Crystal & Symmetry & Case & Method & Remark & Result \\
\hline
migration of O atoms along the symmetric Σ7 [$\bar{1}$11] tilt grain boundary on the (321) plane in fcc Ir & - & - & r²SCAN & this method missed its lab check & activation energy for migration of interstitial O along [$\bar{1}$11] 1.00 eV; activation energy for migration of interstitial O along [1$\bar{4}$5] 1.35 eV \\
Hf$_{0.5}$Zr$_{0.5}$O$_{2}$/SiO$_{2}$ (IL)/Si(001) & - & O atom (bonded to 1 Si at 1.63 Å and 1 Hf at 1.97 Å with an angle of 142°; 0.8 Å from the defect's centre; 0.8 Å into the amorphous SiO2 from the SiO2/Hf0.5Zr0.5O2 interface nearest the channel's lower face) at an O vacancy (charge 0; 0.8 Å into the amorphous SiO2 from the SiO2/Hf0.5Zr0.5O2 interface nearest the channel's lower face) in a stack & PBEsol ΔSCF on HSE06 geometries & atoms' shifts narrowly missed their lab check; one small model of the interface; atoms move off their sites & O 1s BE shift vs. the same atom without the defect -1.48 eV; initial-state term of ΔE$_{B}$(O 1s) relative to the same atom in the defect-free model -0.96 eV; final-state (screening) contribution to the O 1s binding energy shift relative to the same atom in the defect-free structure -0.52 eV \\
m-HfO$_{2}$ & - & pair made of a vacant O site and substitutional S on the O site, at O sites with 3 Hf neighbors (average 2.08 Å) and 3 Hf neighbors (average 2.08 Å), spin moment 1 μB in the +3 charge state and 0 μB in the +2 charge state, with the +2 charge state in a metastable structure & HSE06 + one-dimensional multiphonon theory & it has rearranged away from the named sites; one charge is never the lowest (negative U); the host also self-traps holes; the repulsion is overstated; such values missed their lab check badly, and real capture can be far faster & direct multiphonon hole capture cross-section at room temperature, charge state +2 8.4e-19 cm²; direct multiphonon hole capture cross-section at 150 K, charge state +2 2.4e-20 cm²; direct multiphonon hole capture cross-section at 450 K, charge state +2 4.1e-18 cm²; nonradiative hole capture coefficient at room temperature, direct multiphonon emission, for a centre initially in charge state +2 5.5e-12 cm³/s; apparent activation energy E$_{σ}$ for hole capture at charge +2, from the cross-section near 300 K 0.11 eV \\
Ga$_{2}$O$_{3}$ & R$\bar{3}$c & corundum-type, [2$\bar{1}$$\bar{1}$0] tensile loading, remaining stresses kept at zero & HSE06 on r2SCAN geometries & the same calculation in r2SCAN missed its lab check; in r2SCAN an instability sets in before the peak & theoretical tensile strength (estimated at the strain of the r2SCAN stress peak) 24.7 GPa \\
CHCHC on aluminum-terminated D0₂₃-structured ZrAl$_{3}$(110) & - & - & r2SCAN+rVV10//rev-vdW-DF2 & the same calculation in rev-vdW-DF2 missed its lab check & formation energy w.r.t. CH$_{4}$(g) + H$_{2}$(g) 4.03 eV \\
a-Si$_{2}$N$_{2}$O whose surface holds 1.7 NH$_{2}$, 3.4 OH and 3.4 NH per nm² & - & intact adsorbed Hf(OMe)4, at a coverage of 0.85/nm² & r2SCAN on r2SCAN+rVV10 geometries & one small patch, and a learned potential made the glass; the surface is metastable, as it has a lower form & ΔVL on adsorption with respect to the adsorbate-free substrate -0.37 eV \\
α-cristobalite SiO$_{2}$(101) surface with 4.9 single silanol groups per nm² & - & surface O atom (bonded to Si, and to Fe of the adsorbate; accepting an H bond from O; 0.5 Å below the adsorbate-free surface's top heavy atom) beside the adsorbed product of the step O-Fe(C5H5)* + O3 → O-Fe(C5H5O3)* (earlier: FeCp2 binds at O-H and loses Cp as CpH), at a coverage of 0.61/nm² & PBEsol ΔSCF on r2SCAN+rVV10 geometries & its lab check passed, but had no case like this; the product may have lower forms; less sure, as electrons probably drifted into a level that the hole pulls down & O 1s binding energy (referenced to the vacuum level of the adsorbate-free surface, calibrated to one measured line) 536.37 eV; O 1s binding energy shift relative to the substrate peak -1.58 eV \\
H$_{2}$PO$_{4}$⁻ attack on cluster-modeled low-k organosilicate (Si(CH$_{3}$)$_{2}$(OH)-OSi(OH)$_{3}$) in water with Si-O bond rupture & - & 3 extra explicit H2O, [etchant] = 1 M, associative pathway & LC-ωPBE-D3(BJ)/SMD//B3LYP-D4 & this method missed its lab check & relative Gibbs energy of the pre-reactive complex (25 °C, separated reactants as zero) -11.7 kJ mol⁻¹; ΔG of the first intermediate (adduct) vs. separated reactants at 25 °C 81.7 kJ mol⁻¹; Gibbs free energy change from the isolated reactants to the second transition state (hydrogen transfer) at 25 °C 89.4 kJ mol⁻¹; Gibbs free energy change from the separated reactants to the second intermediate, an adduct, at 25 °C 71.4 kJ mol⁻¹; Gibbs free energy of the third transition state (Si–O cleavage with 2 H transfers) relative to the separated reactants at 25 °C 87.5 kJ mol⁻¹; relative free energy of the product complex (PC) at 25 °C, with the sum of the isolated reactants set to zero -2.1 kJ mol⁻¹ \\
hexagonal La2O3 & P-3m1 & Si on La's site next to interstitial O, charge +2, spin 1/2, about Cs symmetry, nucleus: O with 4 La at 2.34 to 2.41 Å and 1 O at 2.58 Å, 2.58 Å from the atom with the most spin & r2SCAN on HSE06 geometries & in a test radical the isotropic part was over 25% off the all-electron value & ¹⁷O A$_{iso}$ -8.36 MHz; ¹⁷O anisotropic hfi parameter (A∥ − a)/2 -7.65 MHz \\
surface reaction SiF$_{3}$N(CH$_{3}$)$_{2}$(a) → N(CH$_{3}$)$_{2}$(a) + SiF$_{3}$(a) on ZrSi$_{2}$(021) terminated by Si (cell with c < a < b) & - & - & harmonic transition-state theory on RPBE//rev-vdW-DF2 & DFT didn't follow the whole path; the reactant is unbound in this method, so this means little & decadic logarithm of the forward rate coefficient in s⁻¹ at 200 °C 0.0; decadic logarithm of the forward rate coefficient in s⁻¹ at 300 °C 1.9; decadic logarithm of the forward rate coefficient in s⁻¹ at 400 °C 3.3 \\
amorphous mixed oxide of indium, gallium and zinc in the atomic proportions 2:3:1 & - & Zn atom (bonded to 5 O; 3.35 Å from the defect) at an O vacancy with one H 6.0 Å away (charge -1; as H on metal; the missing O was bonded to 1 In and 2 Ga; the metals nearest to the vacant site are In at 2.0 Å, Zn at 2.3 Å, Ga at 2.5 Å, Ga at 3.0 Å and In at 3.1 Å) & r²SCAN & such values missed their lab check; a learned potential made the glass; it may ionize in a larger cell; metals trap two of the electrons, and in HSE06 such forms are almost never as stable as charge +1 & ⁶⁷Zn quadrupolar coupling constant C_Q -10.6 MHz; quadrupolar asymmetry parameter η$_{Q}$ 0.81 \\
[Ga(C$_{2}$H$_{4}$NO$_{2}$)$_{3}$] in water & - & octahedral, singlet, ligand bound by 3 amine N and 3 carboxyl O; ligand, in any protonation state: glycinate & ωB97M-V/SMD//B3LYP-D4 with no outer waters & - & E$_{HOMO}$ -10.138 eV; lowest virtual orbital energy ε$_{L}$ (possibly a diffuse state) 0.660 eV; implicit solvation energy -250.1 kJ mol⁻¹; electric dipole moment 13.93 D \\
Sc–O bond cleavage by H$_{3}$PO$_{4}$ in the scandium silicate cluster model Sc(OH)$_{2}$(H$_{2}$O)-OSi(OH)$_{3}$ in aqueous solution & - & 3 additional explicit water molecules, 1 M etchant, pathway in which the metal first binds the incoming group & LC-ωPBE-D3(BJ)/SMD//B3LYP-D4 & this method missed its lab check; the change with temperature is unreliable; the metal has fewer neighbors than in many solids, so may react far more easily than its film; the metal may hold too few waters; ωB97M-V's barriers on metals are below measured ones; forms with a further bridge, which can be much lower, were left out & log₁₀(k$_{TST}$/s⁻¹) per bond (80 °C, [etchant] = 1 M) 5.3; log₁₀(k$_{TST}$/s⁻¹) per bond (160 °C, [etchant] = 1 M) 6.6 \\
polar orthorhombic (Pca21) ZrO2 with Be on 3.12% of the cation sites and compensating vacancies on 1.56% of the O sites & - & (001) film at +2% biaxial strain, one quasi-random Zr31BeO63 cell, lowest unconstrained path found for polarization reversal in 32 formula units & r2SCAN+rVV10 & not checked against measurements; the path passes a structure below both polar states; the saddle is unconfirmed & ΔE$_{sw}$ (switching barrier) 11.7 meV per formula unit \\
AlTa$_{2}$C & P6$_{3}$/mmc & vacancy-mediated migration of Ca, from substitutional Ca on the Al sublattice plus an Al vacancy, the most stable pair having Ca on an Ta site & r²SCAN & not checked against measurements; the host rearranges differently round the pair and the lone vacancy & E$_{b}$(solute–vacancy), with E$_{b}$ > 0 for attraction 0.16 eV \\
the aqueous equilibrium [InBr(H2O)5]²⁺ + Br⁻ ⇌ [InBr2(H2O)4]⁺ + H2O & - & - & r2SCAN-D4/SMD//B3LYP-D4 with 12 explicit outer waters & the same calculation in ωB97M-V/SMD missed its lab check; the method's mean absolute error on like measurements is 2.9 log units & binding constant expressed as log10 K at 25 °C 1.4 \\